1. L12 MnPt$_{3}$ (Pm$\bar{3}$m), nickel-on-manganese substitution, 1 in every 8 substituted: DFT-LDA (remark: doubtful) density of states within about 0.4 eV of the Fermi level 1.051 states/eV per atom, spin polarisation near the Fermi level 36.26 %, net spin moment of the cell 27.87 μB, largest spin moment on one atom 3.565 μB
2. tetragonal HfTaV$_{2}$Ge$_{2}$ (P4mm), zirconium-on-hafnium substitution, 1 in every 4 substituted: DFT-LDA density of states within about 0.4 eV of the Fermi level 0.509 states/eV per atom
3. Mg3Y3PtAgAl (P-6): HSE06 hybrid DFT density of states within about 0.4 eV of the Fermi level 0.484 states/eV per atom
4. monoclinic Au$_{3}$F$_{8}$ (P2$_{1}$/c): r2SCAN meta-GGA density of states within about 0.4 eV of the Fermi level 0.255 states/eV per atom
5. trigonal Sr$_{2}$RuGa$_{6}$ (P$\bar{3}$), mercury-on-gallium substitution, 1 in every 18 substituted: AM05 density of states within about 0.4 eV of the Fermi level 0.460 states/eV per atom
6. Ba2SrTiAl2O9 (P-3m1): r2SCAN meta-GGA (remark: doubtful: the average over energy may be far from the value at the Fermi level itself, and can even change the other way) density of states within about 0.4 eV of the Fermi level 0.670 states/eV per atom
7. CoPtIr2Ge2Si6 (Pm): vdW-DF density of states within about 0.4 eV of the Fermi level 0.293 states/eV per atom
8. tetragonal Ba$_{2}$Pd$_{4}$SnSb$_{3}$ (P$\bar{4}$m2), neutral vacancy on the antimony sublattice (5-fold site), supercell of 30 atoms: r2SCAN meta-GGA density of states within about 0.4 eV of the Fermi level 0.450 states/eV per atom
9. tetragonal La$_{2}$Ga$_{2}$Sn (P4/mbm), silicon-on-gallium substitution, 1 in every 12 substituted: DFT (PBEsol) density of states within about 0.4 eV of the Fermi level 0.598 states/eV per atom
10. tetragonal CaHfZrIr$_{2}$ (I$\bar{4}$m2): HSE06 hybrid DFT density of states within about 0.4 eV of the Fermi level 0.504 states/eV per atom
11. rhombohedral TiW (R3): vdW-DF2 density of states within about 0.4 eV of the Fermi level 1.120 states/eV per atom
12. trigonal ordered HfSe$_{1.75}$Te$_{0.25}$ (P3m1): rev-vdW-DF2 density of states within about 0.4 eV of the Fermi level 0.179 states/eV per atom
13. tetragonal Ru$_{4}$Zn$_{2}$GaGe (P4/mmm): HISS density of states within about 0.4 eV of the Fermi level 0.753 states/eV per atom
14. A15 V$_{3}$Sn, titanium-on-vanadium substitution, 1 in every 24 substituted: DFT (PBEsol) density of states within about 0.4 eV of the Fermi level 1.364 states/eV per atom
15. hexagonal TiNbGaC (P$\bar{6}$m2), neutral titanium on the niobium site, supercell of 32 atoms: DFT (PBEsol) density of states within about 0.4 eV of the Fermi level 0.329 states/eV per atom
16. BaIrP (P213), neutral Xe interstitial, 48-atom cell: r2SCAN meta-GGA density of states within about 0.4 eV of the Fermi level 0.292 states/eV per atom
17. Ti$_{2}$ZnN MAX phase, arsenic-on-nitrogen substitution, 1 in every 8 substituted: HISS density of states within about 0.4 eV of the Fermi level 0.371 states/eV per atom
18. Sb2As2Te3 (Pm): r2SCAN+D3(BJ) density of states within about 0.4 eV of the Fermi level 0.162 states/eV per atom
19. hexagonal TiPdGe (P$\bar{6}$2m): HSE12s density of states within about 0.4 eV of the Fermi level 0.375 states/eV per atom
20. monoclinic CaMg$_{8}$Al$_{4}$ (C2/m), neutral calcium on the magnesium site (14-fold site), supercell of 26 atoms: DFT-LDA density of states within about 0.4 eV of the Fermi level 0.401 states/eV per atom
21. tetragonal IrRh$_{4}$Al$_{5}$ (P4/mmm): r2SCAN meta-GGA density of states within about 0.4 eV of the Fermi level 0.292 states/eV per atom
22. FeCo2Ga (Fm-3m): DFT-LDA density of states within about 0.4 eV of the Fermi level 0.654 states/eV per atom, spin polarisation near the Fermi level -29.59 %, largest spin moment on one atom 2.660 μB
23. Ba5Ga5Sn (P-6m2), Hf substituting for Ba (14-fold site), 1 in 15: DFT (PBEsol) density of states within about 0.4 eV of the Fermi level 0.455 states/eV per atom
24. ZnAl (P4/nmm): DFT-LDA (remark: doubtful) density of states within about 0.4 eV of the Fermi level 0.343 states/eV per atom